DFT results

one Rh atom on free-standing monolayer 1H-MoS2 with one S vacancy in the upper face, at 6% biaxial tension, where it lands from above, in a periodic sheet of 80 atoms
functional: HSE06+rVV10 on r2SCAN+rVV10 geometries
HOMO energy relative to the vacuum level on the atom's side: -6.03 eV
bottom empty electronic level, measured from the vacuum level on the side where the atom sits: -5.23 eV

single Cs atom on freestanding pristine monolayer PtSe2 in the 1T phase, adsorption minimum, periodically repeated 48-atom sheet
functional: HSE06+rVV10 on r2SCAN+rVV10 geometries
remark: the spin state depends on the k-mesh
HOMO energy relative to the vacuum level on the atom's side: -3.30 eV
bottom empty electronic level, measured from the vacuum level on the side where the atom sits: -2.76 eV

isolated Pb atom on a suspended pristine 1H-MoTe2 monolayer, adsorption minimum, periodically repeated 63-atom sheet
functional: HSE06+rVV10 on r2SCAN+rVV10 geometries
HOMO energy relative to the vacuum level on the atom's side: -4.55 eV
bottom empty electronic level, measured from the vacuum level on the side where the atom sits: -3.67 eV

one Au atom on unsupported 1H-MoS2 monolayer with three S columns removed around a single ring, adsorption minimum, periodically repeated 75-atom sheet
functional: HSE06+rVV10 on r2SCAN+rVV10 geometries
HOMO energy relative to the vacuum level on the atom's side: -5.86 eV
bottom empty electronic level, measured from the vacuum level on the side where the atom sits: -5.12 eV

Zn single atom on defective free-standing 1H-MoS2 monolayer with one missing Mo atom, adsorption minimum, periodically repeated 80-atom sheet
functional: HSE06+rVV10 on r2SCAN+rVV10 geometries
HOMO energy relative to the vacuum level on the atom's side: -6.17 eV
bottom empty electronic level, measured from the vacuum level on the side where the atom sits: -5.42 eV

one Na atom on free-standing single-layer trigonal-prismatic (1H) MoS2 with one top-face S vacancy, at 2% biaxial tensile strain, at the site where it settles coming from above, 80 atoms per repeat unit of the sheet
functional: HSE06+rVV10 on r2SCAN+rVV10 geometries
HOMO energy relative to the vacuum level on the atom's side: -5.53 eV
bottom empty electronic level, measured from the vacuum level on the side where the atom sits: -4.31 eV

isolated Sn atom on a suspended pristine 1H-MoTe2 monolayer, adsorption minimum, periodically repeated 63-atom sheet
functional: HSE06+rVV10 on r2SCAN+rVV10 geometries
HOMO energy relative to the vacuum level on the atom's side: -4.74 eV
bottom empty electronic level, measured from the vacuum level on the side where the atom sits: -3.77 eV

one Ru atom on suspended single-layer 1T-HfS2 with a closest-spaced pair of V_S, one per face, adsorption minimum, periodically repeated 46-atom sheet
functional: HSE06+rVV10 on r2SCAN+rVV10 geometries
HOMO energy relative to the vacuum level on the atom's side: -6.18 eV
bottom empty electronic level, measured from the vacuum level on the side where the atom sits: -4.74 eV